V₃InO₆ (R3)
functional: DFT (PBEsol)
bulk modulus B: 213 GPa